Relaxed structures from a DFT study of the reaction O-H* + ZnEt2 → O-ZnEt* + C2H6 (first ligand exchange) on hydroxylated monoclinic ZrO2(-111), with 4.5 bridging OH per nm²

They can include metastable forms, forms that only their symmetry keeps from distorting, and reference structures, such as a clean host or a free molecule. Many lattices were held, and may come from another functional. Learned potentials proposed many of the starting structures, and made any amorphous part.

A slab (4 C, 22 H, 78 O, 1 Zn and 36 Zr atoms), relaxed in r2SCAN+rVV10 with the first 45 atoms held:
141
Lattice="11.9703 0 0 -4.9808 11.1149 0 0 0 27.5" pbc="T T F"
H 0.136 2.003 6.001
H 6.455 5.707 6.001
H 0.808 9.414 6
H 7.439 2.711 6.131
H 1.79 6.416 6.131
H -3.862 10.115 6.135
O -0.314 2.757 6.399
O 6.005 6.461 6.4
O 0.357 10.167 6.4
O 7.946 3.331 6.665
O 2.297 7.037 6.664
O -3.355 10.739 6.665
O 10.665 0.424 7.316
O 5.014 4.129 7.315
O -0.636 7.834 7.316
O 4.149 0.677 7.63
O 8.146 0.699 7.563
Zr 9.684 2.355 7.648
O -1.501 4.382 7.631
O 2.496 4.404 7.561
Zr 4.033 6.059 7.648
O -3.155 8.109 7.562
O 4.819 8.087 7.63
Zr -1.617 9.764 7.647
Zr 3.741 2.632 8.046
Zr -1.91 6.337 8.046
Zr 4.411 10.042 8.046
Zr 6.226 0.108 8.101
Zr 0.575 3.813 8.1
Zr 6.894 7.518 8.101
O 1.751 2.014 8.175
O 8.07 5.719 8.178
O 2.42 9.424 8.178
Zr 0.501 0.4 8.405
Zr 6.821 4.106 8.405
Zr 1.17 7.811 8.405
O 5.89 2.14 8.743
O 0.24 5.845 8.743
O 6.559 9.55 8.743
O -0.659 2.231 9.026
O 5.661 5.936 9.027
O 0.01 9.641 9.027
O 8.57 3.07 9.241
O 2.919 6.775 9.241
O -2.731 10.48 9.241
O 3.791 2.998 9.995
O -1.846 6.724 9.993
O 4.466 10.425 9.981
O 6.674 0.2 10.312
O 1.035 3.892 10.329
O 7.356 7.597 10.311
O 0.249 0.319 10.544
O 6.562 4.02 10.545
O 0.909 7.722 10.546
Zr 5.557 2.032 10.846
Zr 6.231 9.438 10.837
Zr -0.093 5.74 10.863
O 4.242 0.462 11.048
O -1.4 4.172 11.024
O 4.92 7.874 11.027
Zr -0.28 2.336 11.175
Zr 6.04 6.041 11.169
Zr 0.396 9.746 11.163
Zr 8.619 3.561 11.259
Zr 2.97 7.253 11.254
Zr -2.683 10.957 11.284
O 9.736 1.738 11.402
O 4.084 5.422 11.404
O -1.551 9.141 11.449
Zr 8.424 0.171 11.571
Zr 2.772 3.854 11.599
Zr -2.867 7.563 11.586
O 1.777 1.852 11.92
O 8.105 5.586 11.885
O 2.463 9.283 11.856
O 7.299 2 12.11
O 1.654 5.696 12.115
O -4.006 9.397 12.086
O 5.225 10.352 12.412
O 4.547 2.892 12.452
O -1.106 6.595 12.47
O -0.238 2.792 13.21
O 6.078 6.47 13.19
O 0.488 10.26 13.184
O 8.979 3.658 13.392
O 3.347 7.364 13.389
O -2.366 11.046 13.509
O 8.103 0.047 13.67
O 2.436 3.745 13.704
O -3.184 7.464 13.697
Zr 7.83 5.482 14.027
Zr 2.227 9.175 14.004
Zr 1.499 1.764 14.069
O 0.921 7.592 14.229
Zr 7.794 2.096 14.322
O 6.588 3.884 14.316
Zr 2.096 5.788 14.324
Zr -3.617 9.435 14.335
Zr 4.586 3.271 14.392
Zr -1.056 6.988 14.436
Zr 5.234 10.665 14.36
O 0.265 0.146 14.455
O 6.374 8.844 14.599
O 5.851 1.503 14.832
O 9.826 1.526 14.781
Zr -1.355 3.555 14.797
O 0.174 5.203 14.83
O 4.176 5.215 14.81
Zr 4.957 7.246 14.776
O -1.473 9.042 14.846
Zr -0.549 11.023 14.768
O 3.314 1.744 15.124
O -2.329 5.464 15.091
O 3.969 9.188 15.151
O 1.158 9.951 15.695
O 0.371 2.61 15.78
O 6.744 6.356 15.754
O 8.682 3.151 16.037
O 2.956 6.843 16.019
H 7.29 7.029 16.189
H 0.878 3.194 16.354
H 8.242 3.905 16.449
H 2.482 7.582 16.422
O -3.517 9.188 16.419
H 1.602 10.388 16.427
H 4.479 0.721 16.949
H -0.433 6.597 16.854
Zn -1.446 9.087 16.921
H 7.734 9.436 17.006
H 9.077 6.287 17.536
C -0.959 10.993 17.496
C -0.941 7.271 17.57
H 3.071 0.319 17.826
C -2.081 6.496 18.24
H -0.142 7.456 18.302
H 0.895 10.259 18.429
H -1.759 5.529 18.65
C -0.046 10.747 18.71
H -2.514 7.067 19.068
H 5.195 0.558 19.237
H -0.518 10.08 19.438

A slab (4 C, 22 H, 78 O, 1 Zn and 36 Zr atoms), relaxed in r2SCAN+rVV10 with the first 45 atoms held:
141
Lattice="11.9703 0 0 -4.9808 11.1149 0 0 0 27.5" pbc="T T F"
H 0.136 2.003 6.001
H 6.455 5.707 6.001
H 0.808 9.414 6
H 7.439 2.71 6.131
H 1.79 6.416 6.131
H -3.862 10.115 6.135
O -0.314 2.757 6.399
O 6.005 6.461 6.4
O 0.357 10.167 6.4
O 7.946 3.331 6.665
O 2.297 7.037 6.664
O -3.355 10.739 6.665
O 10.665 0.424 7.316
O 5.014 4.129 7.315
O -0.636 7.834 7.316
O 4.15 0.677 7.63
O 8.146 0.699 7.563
Zr 9.684 2.355 7.648
O -1.501 4.382 7.631
O 2.496 4.404 7.561
Zr 4.033 6.059 7.648
O -3.154 8.109 7.562
O 4.819 8.087 7.63
Zr -1.617 9.764 7.648
Zr 3.741 2.632 8.046
Zr -1.91 6.337 8.046
Zr 4.411 10.042 8.046
Zr 6.226 0.108 8.101
Zr 0.575 3.813 8.1
Zr 6.894 7.518 8.101
O 1.75 2.014 8.175
O 8.07 5.719 8.178
O 2.42 9.424 8.178
Zr 0.501 0.4 8.405
Zr 6.821 4.106 8.405
Zr 1.17 7.811 8.405
O 5.89 2.14 8.743
O 0.24 5.845 8.743
O 6.559 9.55 8.743
O -0.659 2.231 9.026
O 5.661 5.936 9.027
O 0.01 9.641 9.027
O 8.57 3.07 9.241
O 2.919 6.775 9.241
O -2.731 10.48 9.24
O 3.791 2.997 9.995
O -1.847 6.723 9.993
O 4.465 10.424 9.981
O 6.674 0.2 10.313
O 1.035 3.892 10.33
O 7.355 7.597 10.311
O 0.249 0.319 10.544
O 6.561 4.019 10.545
O 0.909 7.722 10.546
Zr 5.557 2.032 10.846
Zr 6.23 9.438 10.838
Zr -0.093 5.739 10.862
O -1.4 4.171 11.026
O 4.92 7.874 11.029
O 4.242 0.461 11.051
Zr -0.28 2.335 11.175
Zr 6.04 6.041 11.169
Zr 0.396 9.746 11.165
Zr 8.618 3.561 11.26
Zr 2.97 7.253 11.254
Zr -2.683 10.955 11.284
O 9.735 1.738 11.402
O 4.083 5.423 11.404
O -1.552 9.141 11.448
Zr 8.425 0.169 11.572
Zr 2.772 3.855 11.599
Zr -2.868 7.563 11.586
O 1.777 1.85 11.92
O 8.104 5.584 11.885
O 2.463 9.283 11.857
O 7.299 2 12.111
O 1.654 5.696 12.116
O -4.007 9.397 12.087
O 5.227 10.353 12.414
O 4.547 2.894 12.451
O -1.106 6.595 12.468
O -0.24 2.787 13.21
O 6.077 6.467 13.19
O 0.487 10.255 13.187
O 8.979 3.656 13.393
O 3.346 7.364 13.39
O -2.369 11.044 13.51
O 8.103 0.046 13.671
O 2.435 3.744 13.702
O -3.186 7.461 13.695
Zr 7.829 5.481 14.027
Zr 2.223 9.175 14.007
Zr 1.497 1.763 14.067
O 0.923 7.589 14.236
Zr 7.795 2.095 14.322
O 6.589 3.883 14.321
Zr 2.097 5.787 14.324
Zr -3.615 9.431 14.339
Zr 4.587 3.271 14.391
Zr -1.055 6.984 14.434
Zr 5.235 10.663 14.364
O 0.268 0.143 14.471
O 6.373 8.842 14.6
O 5.851 1.502 14.83
O 9.826 1.524 14.783
Zr -1.356 3.553 14.799
O 0.174 5.2 14.83
O 4.175 5.214 14.809
Zr 4.955 7.246 14.777
O -1.471 9.035 14.837
Zr -0.556 11.026 14.771
O 3.314 1.747 15.12
O -2.33 5.462 15.092
O 3.967 9.189 15.154
O 1.151 9.947 15.706
O 0.373 2.61 15.781
O 6.744 6.357 15.754
O 8.685 3.15 16.038
O 2.963 6.843 16.02
H 7.291 7.033 16.184
H 0.882 3.202 16.347
H 8.246 3.907 16.447
H 2.492 7.584 16.42
O -3.507 9.162 16.419
H 1.607 10.392 16.426
H -0.433 6.57 16.863
Zn -1.421 9.068 16.911
H 4.568 0.692 16.963
H -4.218 9.43 17.006
H 2.003 0.831 17.288
C -1.006 11.009 17.447
H 9.077 6.289 17.531
C -0.934 7.256 17.572
C 2.73 0.548 18.055
C -2.089 6.503 18.242
H -0.136 7.436 18.307
H -0.317 10.707 18.251
H 2.964 1.45 18.632
H -1.779 5.541 18.673
H -2.761 10.972 18.735
H -2.528 7.091 19.054

A slab (2 C, 16 H, 78 O, 1 Zn and 36 Zr atoms), relaxed in r2SCAN+rVV10 with the first 45 atoms held:
133
Lattice="11.9703 0 0 -4.9808 11.1149 0 0 0 27.5" pbc="T T F"
H 0.136 2.003 6.001
H 6.455 5.707 6.001
H 0.808 9.414 6
H 7.439 2.711 6.131
H 1.79 6.416 6.131
H -3.862 10.115 6.135
O -0.314 2.757 6.399
O 6.005 6.461 6.4
O 0.357 10.167 6.4
O 7.946 3.331 6.665
O 2.297 7.037 6.664
O -3.355 10.739 6.665
O 10.665 0.424 7.316
O 5.014 4.129 7.315
O -0.636 7.834 7.316
O 4.149 0.677 7.63
O 8.146 0.699 7.563
Zr 9.684 2.355 7.648
O -1.501 4.382 7.631
O 2.496 4.404 7.561
Zr 4.033 6.059 7.648
O -3.155 8.109 7.562
O 4.819 8.087 7.63
Zr -1.617 9.764 7.647
Zr 3.741 2.632 8.046
Zr -1.91 6.337 8.046
Zr 4.411 10.042 8.046
Zr 6.226 0.108 8.101
Zr 0.575 3.813 8.1
Zr 6.894 7.518 8.101
O 1.751 2.014 8.175
O 8.07 5.719 8.178
O 2.42 9.424 8.178
Zr 0.501 0.4 8.405
Zr 6.821 4.106 8.405
Zr 1.17 7.811 8.405
O 5.89 2.14 8.743
O 0.24 5.845 8.743
O 6.559 9.55 8.743
O -0.659 2.231 9.026
O 5.661 5.936 9.027
O 0.01 9.641 9.027
O 8.57 3.07 9.241
O 2.919 6.775 9.241
O -2.731 10.48 9.241
O 3.797 3.021 9.986
O -1.855 6.717 9.989
O 4.466 10.417 9.993
O 6.687 0.193 10.313
O 1.033 3.901 10.319
O 7.354 7.608 10.322
O 0.244 0.311 10.548
O 6.561 4.021 10.547
O 0.912 7.726 10.545
Zr 5.561 2.03 10.842
Zr -0.088 5.732 10.839
Zr 6.235 9.442 10.85
O 4.244 0.465 11.005
O -1.403 4.165 11.022
O 4.914 7.877 11.023
Zr -0.286 2.334 11.172
Zr 6.033 6.047 11.171
Zr 0.393 9.75 11.162
Zr 8.616 3.55 11.264
Zr 2.963 7.275 11.277
Zr -2.679 10.963 11.269
O 9.738 1.72 11.414
O 4.086 5.44 11.431
O -1.556 9.134 11.426
Zr 8.421 0.149 11.592
Zr 2.77 3.87 11.582
Zr -2.877 7.571 11.59
O 1.779 1.871 11.888
O 8.094 5.579 11.891
O 2.436 9.29 11.905
O 7.299 1.987 12.109
O 1.644 5.711 12.12
O -3.995 9.402 12.128
O 4.531 2.888 12.429
O -1.107 6.584 12.432
O 5.219 10.297 12.45
O -0.231 2.799 13.201
O 6.091 6.545 13.198
O 0.45 10.274 13.172
O 8.985 3.642 13.397
O 3.303 7.378 13.421
O -2.298 11.062 13.411
O 8.098 0.052 13.7
O 2.439 3.762 13.683
O -3.19 7.455 13.702
Zr 1.528 1.78 14.03
Zr 7.827 5.48 14.026
Zr 2.158 9.248 14.091
O 0.293 0.165 14.313
Zr 7.769 2.081 14.334
O 6.586 3.885 14.267
Zr 2.126 5.796 14.333
Zr 4.588 3.28 14.363
Zr -1.074 6.887 14.376
O 0.924 7.578 14.396
Zr -3.505 9.494 14.36
Zr 5.285 10.661 14.393
O 5.817 1.514 14.79
O 9.848 1.503 14.799
Zr -1.355 3.51 14.794
O 0.177 5.156 14.819
O 4.183 5.235 14.772
Zr 4.969 7.259 14.794
Zr -0.616 11.03 14.77
O -1.427 8.871 14.854
O 6.533 8.898 14.875
O 3.316 1.804 15.13
O -2.349 5.427 15.122
O 4.005 9.173 15.123
O 0.984 10.005 15.727
O 0.396 2.561 15.774
O 6.698 6.263 15.767
O 8.646 3.113 16.038
O 3.06 6.829 16.067
O -2.557 10.55 16.055
H 0.907 3.193 16.291
H 7.208 6.861 16.326
H 8.199 3.871 16.435
H 1.985 0.194 16.46
H 2.665 7.596 16.499
Zn 0.038 8.604 16.499
H -2.766 7.436 17.045
H -0.517 6.233 17.215
C -0.681 7.225 17.656
C -2.166 7.436 17.963
H -2.351 8.396 18.452
H -2.566 6.644 18.607
H -0.096 7.226 18.582

A slab (2 C, 16 H, 78 O, 1 Zn and 36 Zr atoms), relaxed in r2SCAN+rVV10 with the first 45 atoms held:
133
Lattice="11.9703 0 0 -4.9808 11.1149 0 0 0 27.5" pbc="T T F"
H 0.136 2.003 6.001
H 6.455 5.707 6.001
H 0.808 9.414 6
H 7.439 2.711 6.131
H 1.79 6.416 6.131
H -3.862 10.115 6.135
O -0.314 2.757 6.399
O 6.005 6.461 6.4
O 0.357 10.167 6.4
O 7.946 3.331 6.665
O 2.297 7.037 6.664
O -3.355 10.739 6.665
O 10.665 0.424 7.316
O 5.014 4.129 7.315
O -0.636 7.834 7.316
O 4.149 0.677 7.63
O 8.146 0.699 7.563
Zr 9.684 2.355 7.648
O -1.501 4.382 7.631
O 2.496 4.404 7.561
Zr 4.033 6.059 7.648
O -3.155 8.109 7.562
O 4.819 8.087 7.63
Zr -1.617 9.764 7.647
Zr 3.741 2.632 8.046
Zr -1.91 6.337 8.046
Zr 4.411 10.042 8.046
Zr 6.226 0.108 8.101
Zr 0.575 3.813 8.1
Zr 6.894 7.518 8.101
O 1.751 2.014 8.175
O 8.07 5.719 8.178
O 2.42 9.424 8.178
Zr 0.501 0.4 8.405
Zr 6.821 4.106 8.405
Zr 1.17 7.811 8.405
O 5.89 2.14 8.743
O 0.24 5.845 8.743
O 6.559 9.55 8.743
O -0.659 2.231 9.026
O 5.661 5.936 9.027
O 0.01 9.641 9.027
O 8.57 3.07 9.241
O 2.919 6.775 9.241
O -2.731 10.48 9.241
O 3.797 3.02 9.986
O -1.855 6.716 9.99
O 4.467 10.418 9.993
O 6.687 0.194 10.313
O 1.033 3.901 10.32
O 7.355 7.608 10.322
O 0.244 0.312 10.548
O 6.561 4.021 10.547
O 0.912 7.726 10.546
Zr 5.561 2.03 10.842
Zr -0.089 5.733 10.841
Zr 6.235 9.442 10.85
O 4.244 0.465 11.005
O -1.403 4.165 11.023
O 4.914 7.877 11.021
Zr -0.285 2.334 11.173
Zr 6.034 6.047 11.169
Zr 0.392 9.75 11.163
Zr 8.616 3.55 11.264
Zr 2.963 7.276 11.275
Zr -2.679 10.963 11.269
O 9.739 1.721 11.414
O 4.086 5.44 11.429
O -1.556 9.134 11.424
Zr 8.421 0.15 11.59
Zr 2.771 3.87 11.582
Zr -2.875 7.57 11.591
O 1.78 1.871 11.889
O 8.094 5.579 11.89
O 2.436 9.291 11.902
O 7.299 1.988 12.109
O 1.644 5.711 12.122
O -3.995 9.402 12.127
O 4.532 2.888 12.43
O -1.104 6.587 12.435
O 5.218 10.296 12.449
O -0.231 2.8 13.202
O 6.091 6.545 13.195
O 0.447 10.269 13.174
O 8.984 3.641 13.397
O 3.301 7.379 13.419
O -2.295 11.06 13.412
O 8.099 0.052 13.698
O 2.438 3.76 13.684
O -3.189 7.456 13.703
Zr 1.529 1.779 14.031
Zr 7.825 5.48 14.023
Zr 2.163 9.25 14.087
O 0.293 0.166 14.304
Zr 7.77 2.08 14.336
O 6.586 3.884 14.276
Zr 2.127 5.796 14.33
Zr 4.588 3.276 14.365
Zr -1.077 6.888 14.383
O 0.927 7.579 14.409
Zr -3.504 9.495 14.358
Zr 5.286 10.662 14.391
O 5.817 1.51 14.79
O 9.848 1.503 14.798
Zr -1.354 3.511 14.795
O 0.174 5.16 14.818
O 4.185 5.234 14.765
Zr 4.969 7.259 14.792
Zr -0.616 11.022 14.778
O -1.425 8.87 14.867
O 6.535 8.899 14.876
O 3.317 1.8 15.133
O -2.356 5.426 15.122
O 4.008 9.174 15.12
O 0.996 10.006 15.726
O 0.394 2.559 15.774
O 6.702 6.271 15.766
O 8.652 3.11 16.041
O 3.076 6.83 16.063
O -2.572 10.55 16.054
H 0.9 3.181 16.31
H 7.213 6.897 16.293
H 8.205 3.869 16.436
H 1.966 0.193 16.457
H 2.683 7.593 16.504
Zn 0.1 8.567 16.487
H -1.395 6.639 17.16
H 0.922 5.612 17.428
C -0.576 7.179 17.66
C 0.426 6.172 18.226
H -1.07 7.725 18.474
H 1.215 6.66 18.805
H -0.063 5.446 18.885

A slab (2 C, 16 H, 78 O, 1 Zn and 36 Zr atoms), relaxed in r2SCAN+rVV10 with the first 45 atoms held:
133
Lattice="11.9703 0 0 -4.9808 11.1149 0 0 0 27.5" pbc="T T F"
H 0.136 2.003 6.001
H 6.455 5.707 6.001
H 0.808 9.414 6
H 7.439 2.711 6.131
H 1.79 6.416 6.131
H -3.862 10.115 6.135
O -0.314 2.757 6.399
O 6.005 6.461 6.4
O 0.357 10.167 6.4
O 7.946 3.331 6.665
O 2.297 7.037 6.664
O -3.355 10.739 6.665
O 10.665 0.424 7.316
O 5.014 4.129 7.315
O -0.636 7.834 7.316
O 4.149 0.677 7.63
O 8.146 0.699 7.563
Zr 9.684 2.355 7.648
O -1.501 4.382 7.631
O 2.496 4.404 7.561
Zr 4.033 6.059 7.648
O -3.155 8.109 7.562
O 4.819 8.087 7.63
Zr -1.617 9.764 7.647
Zr 3.741 2.632 8.046
Zr -1.91 6.337 8.046
Zr 4.411 10.042 8.046
Zr 6.226 0.108 8.101
Zr 0.575 3.813 8.1
Zr 6.894 7.518 8.101
O 1.751 2.014 8.175
O 8.07 5.719 8.178
O 2.42 9.424 8.178
Zr 0.501 0.4 8.405
Zr 6.821 4.106 8.405
Zr 1.17 7.811 8.405
O 5.89 2.14 8.743
O 0.24 5.845 8.743
O 6.559 9.55 8.743
O -0.659 2.231 9.026
O 5.661 5.936 9.027
O 0.01 9.641 9.027
O 8.57 3.07 9.241
O 2.919 6.775 9.241
O -2.731 10.48 9.241
O 3.797 3.02 9.986
O -1.855 6.716 9.99
O 4.466 10.418 9.993
O 6.686 0.193 10.313
O 1.033 3.901 10.32
O 7.354 7.608 10.322
O 0.243 0.312 10.548
O 6.561 4.021 10.547
O 0.912 7.726 10.546
Zr 5.561 2.03 10.842
Zr -0.089 5.733 10.841
Zr 6.235 9.442 10.85
O 4.244 0.465 11.006
O -1.403 4.165 11.022
O 4.914 7.878 11.022
Zr -0.285 2.334 11.173
Zr 6.033 6.047 11.17
Zr 0.392 9.75 11.163
Zr 8.616 3.55 11.264
Zr 2.963 7.276 11.276
Zr -2.679 10.963 11.269
O 9.739 1.72 11.415
O 4.085 5.44 11.429
O -1.557 9.134 11.425
Zr 8.42 0.15 11.591
Zr 2.771 3.87 11.582
Zr -2.876 7.57 11.59
O 1.779 1.871 11.889
O 8.094 5.579 11.89
O 2.435 9.291 11.904
O 7.299 1.988 12.109
O 1.644 5.711 12.123
O -3.995 9.402 12.126
O 4.531 2.888 12.43
O -1.105 6.586 12.434
O 5.218 10.296 12.449
O -0.232 2.802 13.202
O 6.09 6.545 13.196
O 0.447 10.269 13.175
O 8.983 3.641 13.397
O 3.301 7.379 13.419
O -2.297 11.059 13.412
O 8.097 0.052 13.699
O 2.438 3.76 13.684
O -3.189 7.456 13.702
Zr 1.528 1.78 14.031
Zr 7.824 5.48 14.023
Zr 2.159 9.249 14.09
O 0.292 0.166 14.305
Zr 7.769 2.081 14.335
O 6.585 3.885 14.273
Zr 2.127 5.796 14.331
Zr 4.587 3.277 14.364
Zr -1.077 6.886 14.382
O 0.926 7.578 14.405
Zr -3.506 9.495 14.358
Zr 5.284 10.662 14.391
O 5.816 1.511 14.787
O 9.848 1.504 14.797
Zr -1.355 3.511 14.795
O 0.174 5.159 14.823
O 4.184 5.234 14.766
Zr 4.968 7.26 14.793
Zr -0.616 11.024 14.777
O -1.428 8.868 14.869
O 6.534 8.9 14.877
O 3.316 1.801 15.132
O -2.356 5.426 15.122
O 4.006 9.175 15.121
O 0.987 10.004 15.728
O 0.394 2.559 15.774
O 6.701 6.271 15.766
O 8.646 3.11 16.039
O 3.077 6.832 16.063
O -2.571 10.55 16.054
H 0.9 3.184 16.306
H 7.212 6.893 16.297
H 8.196 3.867 16.434
H 1.969 0.194 16.457
H 2.684 7.595 16.504
Zn 0.069 8.579 16.494
H -1.347 6.589 17.16
H 1.02 5.7 17.517
C -0.574 7.182 17.673
C 0.464 6.243 18.287
H -1.12 7.718 18.46
H -0.002 5.5 18.944
H 1.203 6.786 18.882

A slab (2 C, 16 H, 78 O, 1 Zn and 36 Zr atoms), relaxed in r2SCAN+rVV10 with the first 45 atoms held:
133
Lattice="11.9703 0 0 -4.9808 11.1149 0 0 0 27.5" pbc="T T F"
H 0.136 2.003 6.001
H 6.455 5.707 6.001
H 0.808 9.414 6
H 7.439 2.71 6.131
H 1.79 6.416 6.131
H -3.862 10.115 6.135
O -0.314 2.757 6.399
O 6.005 6.461 6.4
O 0.357 10.167 6.4
O 7.946 3.331 6.665
O 2.297 7.037 6.664
O -3.355 10.739 6.665
O 10.665 0.424 7.316
O 5.014 4.129 7.315
O -0.636 7.834 7.316
O 4.15 0.677 7.63
O 8.146 0.699 7.563
Zr 9.684 2.355 7.648
O -1.501 4.382 7.631
O 2.496 4.404 7.561
Zr 4.033 6.059 7.648
O -3.154 8.109 7.562
O 4.819 8.087 7.63
Zr -1.617 9.764 7.648
Zr 3.741 2.632 8.046
Zr -1.91 6.337 8.046
Zr 4.411 10.042 8.046
Zr 6.226 0.108 8.101
Zr 0.575 3.813 8.1
Zr 6.894 7.518 8.101
O 1.75 2.014 8.175
O 8.07 5.719 8.178
O 2.42 9.424 8.178
Zr 0.501 0.4 8.405
Zr 6.821 4.106 8.405
Zr 1.17 7.811 8.405
O 5.89 2.14 8.743
O 0.24 5.845 8.743
O 6.559 9.55 8.743
O -0.659 2.231 9.026
O 5.661 5.936 9.027
O 0.01 9.641 9.027
O 8.57 3.07 9.241
O 2.919 6.775 9.241
O -2.731 10.48 9.24
O 3.797 3.021 9.986
O -1.855 6.717 9.989
O 4.466 10.416 9.993
O 6.687 0.193 10.313
O 1.033 3.901 10.319
O 7.354 7.608 10.322
O 0.243 0.311 10.548
O 6.561 4.021 10.547
O 0.912 7.726 10.545
Zr 5.561 2.03 10.842
Zr -0.088 5.732 10.839
Zr 6.235 9.442 10.851
O 4.244 0.465 11.005
O -1.403 4.165 11.022
O 4.915 7.877 11.023
Zr -0.286 2.334 11.172
Zr 6.033 6.047 11.171
Zr 0.393 9.749 11.162
Zr 8.616 3.55 11.264
Zr 2.963 7.275 11.276
Zr -2.679 10.963 11.269
O 9.738 1.72 11.414
O 4.086 5.44 11.431
O -1.557 9.134 11.424
Zr 8.421 0.149 11.592
Zr 2.77 3.87 11.582
Zr -2.877 7.57 11.59
O 1.779 1.871 11.888
O 8.093 5.579 11.891
O 2.437 9.289 11.904
O 7.299 1.987 12.11
O 1.644 5.711 12.121
O -3.995 9.402 12.128
O 4.532 2.888 12.429
O -1.106 6.585 12.432
O 5.219 10.297 12.451
O -0.232 2.798 13.2
O 6.091 6.544 13.199
O 0.45 10.271 13.172
O 8.985 3.641 13.397
O 3.303 7.378 13.421
O -2.298 11.062 13.41
O 8.098 0.05 13.699
O 2.439 3.762 13.683
O -3.19 7.454 13.702
Zr 1.527 1.78 14.029
Zr 7.827 5.48 14.026
Zr 2.159 9.247 14.09
O 0.295 0.165 14.317
Zr 7.77 2.08 14.333
O 6.586 3.884 14.269
Zr 2.126 5.797 14.333
Zr 4.588 3.28 14.364
Zr -1.075 6.887 14.376
O 0.924 7.577 14.396
Zr -3.503 9.494 14.359
Zr 5.286 10.66 14.393
O 5.817 1.512 14.786
O 9.848 1.503 14.798
Zr -1.355 3.51 14.794
O 0.176 5.155 14.816
O 4.184 5.235 14.773
Zr 4.97 7.258 14.795
Zr -0.615 11.03 14.769
O -1.427 8.87 14.851
O 6.535 8.898 14.876
O 3.316 1.804 15.13
O -2.35 5.427 15.123
O 4.006 9.172 15.124
O 0.985 10.006 15.727
O 0.395 2.561 15.774
O 6.699 6.262 15.768
O 8.651 3.113 16.038
O 3.061 6.829 16.068
O -2.551 10.549 16.055
H 0.907 3.195 16.289
H 7.213 6.86 16.325
H 8.205 3.872 16.433
H 1.993 0.194 16.46
H 2.667 7.596 16.5
Zn 0.04 8.608 16.498
H -2.768 7.545 17.053
H -0.547 6.234 17.161
C -0.688 7.216 17.634
C -2.165 7.443 17.964
H -2.588 6.613 18.541
H -2.318 8.363 18.534
H -0.092 7.174 18.552

A slab (2 C, 16 H, 78 O, 1 Zn and 36 Zr atoms), relaxed in r2SCAN+rVV10 with the first 45 atoms held:
133
Lattice="11.9703 0 0 -4.9808 11.1149 0 0 0 27.5" pbc="T T F"
H 0.136 2.003 6.001
H 6.455 5.707 6.001
H 0.808 9.414 6
H 7.439 2.711 6.131
H 1.79 6.416 6.131
H -3.862 10.115 6.135
O -0.314 2.757 6.399
O 6.005 6.461 6.4
O 0.357 10.167 6.4
O 7.946 3.331 6.665
O 2.297 7.037 6.664
O -3.355 10.739 6.665
O 10.665 0.424 7.316
O 5.015 4.129 7.315
O -0.636 7.834 7.316
O 4.15 0.677 7.63
O 8.147 0.699 7.563
Zr 9.684 2.355 7.648
O -1.501 4.382 7.631
O 2.496 4.405 7.561
Zr 4.033 6.059 7.648
O -3.154 8.109 7.562
O 4.819 8.087 7.63
Zr -1.617 9.764 7.648
Zr 3.741 2.632 8.046
Zr -1.91 6.337 8.046
Zr 4.411 10.042 8.046
Zr 6.226 0.108 8.101
Zr 0.575 3.813 8.1
Zr 6.894 7.518 8.101
O 1.751 2.014 8.175
O 8.07 5.719 8.178
O 2.42 9.424 8.178
Zr 0.501 0.4 8.405
Zr 6.821 4.106 8.405
Zr 1.17 7.811 8.405
O 5.89 2.14 8.743
O 0.24 5.845 8.743
O 6.559 9.55 8.743
O -0.659 2.231 9.026
O 5.661 5.936 9.027
O 0.011 9.641 9.027
O 8.57 3.07 9.241
O 2.919 6.775 9.241
O -2.731 10.48 9.241
O 3.804 3.03 9.991
O -1.854 6.728 9.981
O 4.469 10.422 9.994
O 6.689 0.196 10.32
O 1.032 3.899 10.313
O 7.352 7.609 10.313
O 0.248 0.319 10.55
O 6.557 4.014 10.541
O 0.912 7.727 10.548
Zr -0.094 5.734 10.842
Zr 6.232 9.446 10.848
Zr 5.555 2.032 10.859
O 4.243 0.471 10.991
O -1.407 4.161 11.013
O 4.914 7.877 11.022
Zr 6.041 6.038 11.131
Zr -0.282 2.339 11.173
Zr 0.396 9.751 11.175
Zr 8.618 3.543 11.26
Zr 2.961 7.273 11.281
Zr -2.674 10.976 11.268
O 9.739 1.718 11.418
O 4.098 5.443 11.446
O -1.553 9.141 11.431
Zr 8.419 0.148 11.598
Zr 2.775 3.872 11.582
Zr -2.874 7.572 11.58
O 1.785 1.893 11.889
O 8.089 5.572 11.87
O 2.452 9.283 11.9
O 7.296 1.987 12.121
O 1.644 5.7 12.095
O -3.99 9.41 12.114
O -1.152 6.56 12.422
O 4.537 2.902 12.465
O 5.223 10.295 12.455
O -0.223 2.81 13.2
O 6.112 6.561 13.161
O 0.476 10.329 13.166
O 8.976 3.643 13.394
O -2.292 11.106 13.398
O 3.316 7.35 13.455
O 8.108 0.046 13.711
O 2.474 3.8 13.702
O -3.219 7.444 13.691
Zr 1.541 1.789 14.035
Zr 7.863 5.464 14.011
Zr 2.178 9.237 14.095
O 0.864 7.597 14.158
O 0.293 0.186 14.306
Zr 7.746 2.08 14.343
O 6.556 3.914 14.262
Zr 2.056 5.808 14.327
Zr -3.486 9.52 14.318
Zr 4.569 3.323 14.412
Zr -1.112 6.94 14.369
Zr 5.287 10.671 14.396
Zr 5.075 7.282 14.688
O -1.461 8.933 14.709
O 5.816 1.539 14.842
O 9.84 1.51 14.805
Zr -1.358 3.522 14.784
O 0.134 5.167 14.771
O 6.552 8.899 14.84
Zr -0.606 10.972 14.797
O 4.1 5.34 15.019
O 3.325 1.817 15.14
O -2.361 5.431 15.12
O 4.045 9.131 15.112
O 6.733 6.279 15.746
O 1.012 9.898 15.703
O 0.395 2.582 15.773
O 8.625 3.126 16.031
O -2.563 10.556 16.03
O 2.229 6.945 16.181
H 0.902 3.201 16.309
H 7.271 6.893 16.261
H 1.984 0.198 16.442
H 8.179 3.883 16.43
Zn 0.569 8.216 16.492
H -2.709 7.7 16.798
H 2.751 6.596 16.91
H -0.73 6.112 17.135
C -0.721 7.143 17.513
C -2.145 7.648 17.739
H -2.163 8.662 18.143
H -2.709 6.996 18.417
H -0.203 7.066 18.481
